Computed values

phenacite-type Ge₃N₄ (at 10 gigapascals) was studied in HSE06 hybrid DFT, where its computed direct band gap equals 4.346 eV.
HfTa2Mo3C6 (space group P4/mmm) was studied in r2SCAN meta-GGA, where its theoretical density equals 11.40 g cm⁻³, its nearest-neighbor distance averaged over all atoms equals 2.202 Å, its lattice parameter a equals 3.137 Å, its lattice parameter c equals 13.32 Å and its mean distance d_avg of the 6 nearest atoms from the Mo site equals 2.219 Å.